When the gas-phase ligand exchange Ni(CH2CHCH2)Cp + SiH2I2 → NiCpI + SiH2ICH2CHCH2 is calculated with ωB97X-D3(BJ), the length of the newly formed Ni–I bond in the first product is 2.40 Å, the MBO(Ni–I) for the new bond in the first product is 1.12, the partial atomic charge (Hirshfeld) on Ni in product 1 is 0.20 e, the length of the newly formed Si–C bond in the second product is 1.87 Å, the Mayer bond order of the second product's new silicon–carbon bond is 1.06 and the Hirshfeld charge on Si in the second product is 0.29 e.